Calculated properties

compound & space group & system & functional & remark & result \\
\hline
Ta$_2$O$_5$ glass & - & one Ar atom, saddle point at a single cell's diffusion bottleneck, in an Ta5O5 ring, centered 1.99 Å from the closest atom of the guest-free glass, closest contact d(Ar–O) = 2.47 Å & r²SCAN+rVV10 & a learned potential made the glass; bonds of the glass change & harmonic wavenumber of the guest with the glass held still (highest mode) 280 cm-1; harmonic wavenumber of the guest with the glass held still (2nd highest mode) 260 cm-1 \\
CH$_3$CH$_2$CHC* → CH$_3$CHCHC* + H* on the Si-terminated Mo$_3$Si(110) surface & - & - & r²SCAN+rVV10//rev-vdW-DF2 & not checked against measurements & reaction energy (each species adsorbed separately) 0.18 eV \\
amorphous HfO$_2$ surface at a coverage of 6.7 OH per nm² & - & C atom (bonded to 3 H and O; one of 4 alike) of intact adsorbed Hf(OMe)4, adsorption density 0.84 nm⁻² & r²SCAN on r²SCAN+rVV10 geometries & one small patch, and a learned potential made the glass & Bader charge of C (ground state) 0.46 e; Bader charge of C (with the core hole, counting its charge) -0.59 e; adsorbate's gain of Bader electrons with the core hole (which overstates the charge transfer) 0.17; range of the initial-state C 1s shifts over the like atoms (highest less lowest) 0.41 eV \\
gas-phase ion-pair formation e⁻ + iPr-fmd → (CH3)2CHNCHNC(CH3)2⁺ + H⁻ + e⁻ & - & parent molecule: the neutral radical of the N,N'-diisopropylformamidinato ligand & B2GP-PLYP-D3(BJ)//ωB97X-D3(BJ) & not checked against measurements & thermochemical threshold energy at 0 K 8.92 eV \\
amorphous oxide with a metal composition of In:Ga:Zn = 1:2:1 & - & Ga atom (neighbours O at 1.81, 1.85, 1.89 and 1.90 Å; nearest metal Zn at 3.04 Å; 3.02 Å from the defect) at interstitial H (charge +1; as a hydroxyl; nearest metals Zn at 2.3 Å, Ga at 2.5 Å, In at 2.7 Å, Zn at 2.8 Å and Ga at 3.0 Å) & r²SCAN & such values missed their lab check; a learned potential made the glass; includes a lasting rearrangement of the glass & quadrupole coupling C_Q of ⁷¹Ga 22.9 MHz; field-gradient asymmetry η 0.29 \\
the reaction cyclo[C(CCH2)CCCHCH]* → CH2CC(C)CHCHC* on Ni/Si-terminated NiSi(111) & - & - & r²SCAN+rVV10//rev-vdW-DF2 & the same calculation in rev-vdW-DF2 missed its lab check; the surface itself rearranges; the barrier may be too low, as DFT didn't follow the whole path; a much lower path may exist & activation barrier from the adsorbed reactant 2.14 eV \\
vacuum-separated HfO$_2$ ($\bar{1}$11) slab containing 6 cation layers and constructed from the monoclinic structure (space group P21/c) & - & bare, doped with 1 Al for Hf and 1 interstitial H per 44 Å² cell, dopants in the outermost cation layer & PBEsol on r²SCAN+rVV10 geometries & the same calculation in r2SCAN+rVV10 missed its lab check & segregation energy from the film's middle (negative if favorable) -1.210 eV per Al \\
[FeF$_4$]²⁻ dianion in the aqueous phase & - & distorted tetrahedral, quintet & ωB97M-V/SMD//B3LYP-D4 with no outer waters & - & intrinsic atomic orbital charge on Fe 1.42 e; mean intrinsic atomic orbital charge per F ligand -0.85 e; spin population on Fe 3.75 \\
amorphous oxide with a metal composition of In:Ga:Zn = 2:1:3 & - & In atom (bonded to 6 O; 3.34 Å from the defect) at an O vacancy (charge +2; the missing O was bonded to 2 In and 1 Zn; nearest metals Zn at 2.1 Å, In at 2.2 Å, In at 2.3 Å, In at 3.3 Å and Zn at 3.5 Å) & r²SCAN & not checked against measurements; a learned potential made the glass; without the cell's charged background, about 0.2 eV higher per unit of positive charge; with the core hole its sign may differ & initial-state In 1s binding-energy shift (relative to its element's mean in the defect-free film) 0.04 eV; initial-state In 1s binding-energy shift (relative to the same atom without the defect) 0.02 eV \\
amorphous In-Ga-Zn oxide (In:Ga:Zn = 2:2:1) & - & O atom (of a hydroxyl; neighbours Ga at 1.82 Å (which has 4 O), In at 2.13 Å (6 O); H at 1.010 Å; 1.01 Å from the defect) at interstitial H (charge +1; as a hydroxyl; nearest metals Ga at 2.3 Å, Ga at 2.3 Å, Zn at 2.4 Å, Zn at 2.5 Å and In at 2.6 Å) & LAK ΔSCF on r²SCAN geometries & a learned potential made the glass; includes a lasting rearrangement of the glass; without the cell's charged background, about 0.2 eV higher per unit of positive charge & core-level O 1s binding-energy shift (relative to its element's mean in the defect-free film) 1.11 eV \\
β-ZrF$_4$(100) slab & - & ligand transfer F* + HCl → Cl* + HF, which hands Cl to a top Zr atom (originally bonded to 6 F), surface unit cell of 1.54 nm² & r²SCAN+rVV10 & - & zero-point correction to the activation barrier (from the adsorbed state) -0.06 eV; zero-point correction to the transition-state energy (relative to the separated reactants) 0.02 eV; zero-point correction to the adsorption energy before reaction 0.08 eV; zero-point correction to the reaction energy (from the separated reactants to the separated products) 0.05 eV \\
HCl adsorbed on the β-Si$_3$N$_4$(0001) surface bearing 6.0 F and 6.0 NH groups per nm² & - & molecular adsorption, coverage 0.67 nm⁻² & r²SCAN+rVV10 in VASP & not checked against measurements & adsorption energy (negative if bound) -0.27 eV \\
dissociation step *CH$_3$CH → *CH$_3$ + *CH on the (110) facet of W & - & - & optB88-vdW//rev-vdW-DF2 & not checked against measurements & reaction energy (each species adsorbed separately) -0.97 eV \\
gaseous Fe(CO)4(SMe2) & - & name: tetracarbonyl(dimethyl sulfide)iron & binary-encounter-Bethe (BEB) theory on Hartree-Fock orbitals with an ωB97M-V threshold & not checked against measurements; its ionization threshold is unsure; Hartree-Fock's electronic state may differ from DFT's & electron-impact ionization rate coefficient (Maxwellian electrons, kT = 2 eV) 5.2e-16 m³/s; electron-impact ionization rate coefficient (Maxwellian electrons, kT = 3 eV) 3.3e-15 m³/s; electron-impact ionization rate coefficient (Maxwellian electrons, kT = 5 eV) 2e-14 m³/s; electron-impact ionization rate coefficient (Maxwellian electrons, kT = 10 eV) 1.2e-13 m³/s \\
gaseous Si(OMe)3(O2CH)⁺ & - & doublet, cation of: (formato)trimethoxysilane & ωB97X-D3(BJ) & - & shortest Si-O distance (center to ligand) 1.580 Å; longest Si-O distance (center to ligand) 2.842 Å; smallest O-Si-O angle 47 degrees; largest O-Si-O angle 138 degrees \\
C & Fd-3m & Ir on C's site, charge +1, no free-carrier scattering, 1e20 defects/cm³ & HSE06 (partly with r²SCAN force constants) + T-matrix and Boltzmann transport & the same calculation in r2SCAN missed its lab check on dopants that give free carriers; from a small supercell, whose images affect the defect strongly & lattice thermal conductivity at 200 K 546 W/(m K); lattice thermal conductivity at 400 K 505 W/(m K); lattice thermal conductivity at 600 K 461 W/(m K) \\